DFT results

* amorphous InGaZnO4 of low density (4.75 g/cm³), Ga atom (bonded to 4 O; 3.88 Å from the defect) at an O vacancy holding one H (charge +1; as H on metal; the missing O was bonded to 2 Ga and 1 Zn; nearest metals Zn at 2.0 Å, Ga at 2.5 Å, Ga at 3.3 Å, In at 3.6 Å and In at 3.7 Å): r2SCAN (remark: such values missed their lab check; a learned potential made the glass; includes a lasting rearrangement of the glass; the sign means little, as η is near 1) quadrupole coupling C_Q of ⁷¹Ga 21.2 MHz, field-gradient asymmetry η 0.98